monoclinic Ca2CeF8 (C2/m, no. 12) / DFT-r2SCAN / shortest Ce–F bond length: 2.17 Å / shortest Ca–F bond length: 2.21 Å
tetragonal ScPdPtZn (I-4m2, no. 119) / DFT-r2SCAN / shortest Pd–Zn bond length: 2.76 Å / shortest Sc–Pd bond length: 2.76 Å / shortest Sc–Pt bond length: 2.76 Å
rhombohedral Eu2Mo2O7 (R-3m, no. 166) / r²SCAN+U / shortest Mo–O bond length: 1.98 Å / shortest Eu–O bond length: 2.26 Å
orthorhombic KSrReH9 (Pnma, no. 62) / DFT-r2SCAN / shortest Re–H bond length: 1.67 Å / shortest Sr–H bond length: 2.54 Å / shortest K–H bond length: 2.67 Å
orthorhombic Ti3Ni2 (Pmmm, no. 47) / DFT-r2SCAN / shortest Ti–Ni bond length: 2.50 Å / first-neighbor distance r(Ti–Ti): 2.79 Å
orthorhombic La6ScZn5 (Cmmm, no. 65) / DFT-r2SCAN / shortest La–Zn bond length: 3.14 Å / shortest La–Sc bond length: 3.37 Å
monoclinic Na2NpO2Br4 (C2/m, no. 12) / r²SCAN+rVV10 / shortest Np–O bond length: 1.74 Å / shortest Np–Br bond length: 2.82 Å / shortest Na–Br bond length: 3.08 Å
hexagonal Zr6AgSb2 (P-62m, no. 189) / DFT-r2SCAN / shortest Zr–Ag bond length: 2.75 Å / shortest Zr–Sb bond length: 2.96 Å
Y4NS2 (R-3m) / DFT-r2SCAN / shortest Y–N bond length: 2.49 Å / shortest Y–S bond length: 2.77 Å
tetragonal Sc2Co5SnB2 (P4/mbm, no. 127) / DFT-r2SCAN / shortest Co–B bond length: 2.06 Å / shortest Sc–B bond length: 2.57 Å / shortest Co–Sn bond length: 2.61 Å
monoclinic C9H8Br2O3 (P2_1, no. 4) / r²SCAN+rVV10 / shortest H–O bond length: 0.97 Å / shortest C–H bond length: 1.08 Å / shortest C–O bond length: 1.22 Å / first-neighbor distance r(C–C): 1.33 Å / shortest C–Br bond length: 1.87 Å
trigonal BaMnPuO6 (P-31c, no. 163) / r²SCAN+U / shortest Mn–O bond length: 1.91 Å / shortest Pu–O bond length: 2.06 Å / shortest Ba–O bond length: 2.69 Å
orthorhombic SrGaO(BO3) (Pccn, no. 56) / DFT-r2SCAN / shortest B–O bond length: 1.36 Å / shortest Ga–O bond length: 1.83 Å / shortest Sr–O bond length: 2.49 Å
monoclinic ZrAu3Zn6 (P2_1/m, no. 11) / DFT-r2SCAN / shortest Au–Zn bond length: 2.54 Å / first-neighbor distance r(Zn–Zn): 2.58 Å / shortest Zr–Au bond length: 2.83 Å
cubic NbCoRuZn (F-43m, no. 216) / DFT-r2SCAN / shortest Co–Zn bond length: 2.61 Å / shortest Nb–Co bond length: 2.61 Å / shortest Nb–Ru bond length: 2.61 Å
cubic Ba2SrRhO6 (Fm-3m, no. 225) / DFT-r2SCAN / shortest Rh–O bond length: 1.91 Å / shortest Sr–O bond length: 2.36 Å / shortest Ba–O bond length: 3.03 Å
monoclinic Tl2ZnI4 (P2_1, no. 4) / r²SCAN+rVV10 / shortest Zn–I bond length: 2.61 Å / shortest Tl–I bond length: 3.46 Å
monoclinic Tl2AgF8 (C2/m, no. 12) / DFT-r2SCAN / shortest Ag–F bond length: 2.02 Å / shortest Tl–F bond length: 2.16 Å
orthorhombic Ta6CoRh5 (Immm, no. 71) / DFT-r2SCAN / shortest Ta–Co bond length: 2.73 Å / shortest Ta–Rh bond length: 2.73 Å
monoclinic CaAc2NpO6 (P2_1/c, no. 14) / r²SCAN+U / shortest Np–O bond length: 2.23 Å / shortest Ca–O bond length: 2.34 Å / shortest Ac–O bond length: 2.47 Å
tetragonal Zn2AsBr (I-42d, no. 122) / r²SCAN+rVV10 / shortest Zn–As bond length: 2.35 Å / shortest Zn–Br bond length: 2.70 Å
Pd2SnAs (P21/c) / DFT-r2SCAN / shortest Pd–As bond length: 2.51 Å / shortest Pd–Sn bond length: 2.71 Å
monoclinic RbUSe2Cl (P2_1/m, no. 11) / r²SCAN+rVV10 / shortest U–Cl bond length: 2.63 Å / shortest U–Se bond length: 2.78 Å / shortest Rb–Cl bond length: 3.22 Å
monoclinic BaWTeO5F2 (P2_1/c, no. 14) / DFT-r2SCAN / shortest W–O bond length: 1.75 Å / shortest Te–O bond length: 1.92 Å / shortest W–F bond length: 2.09 Å / shortest Ba–F bond length: 2.65 Å